{"compound": "Hf", "space_group": "P63/mmc", "system": "dissolved Pt", "method": "optB86b-vdW on r2SCAN geometries", "remark": "the same calculation in r2SCAN missed its lab check on differences between solutes", "equilibrium activation energy of diffusion by vacancies, from its most stable site [eV]": 3.04}
{"compound": "tungsten", "space_group": "#223", "system": "Nb impurity", "method": "optB86b-vdW on r2SCAN geometries", "remark": "the same calculation in r2SCAN missed its lab check on differences between solutes", "equilibrium activation energy of diffusion by vacancies, from its most stable site [eV]": 6.47}